1. SnHgSeTe, nanosheet: rev-vdW-DF2 enthalpy of formation -0.1 eV/atom
2. ReO3-type tungsten(VI) oxide: revPBE (remark: doubtful: it includes the strain energy of another functional's geometry) enthalpy of formation -2.0 eV/atom; vs expt.: formation enthalpy -843 kJ/mol (ReO3 type)
3. Cs3Bi [Fm-3m]: r2SCAN enthalpy of formation -0.5 eV/atom
4. Ta3BiN4O4 [Cm]: rSCAN enthalpy of formation -1.5 eV/atom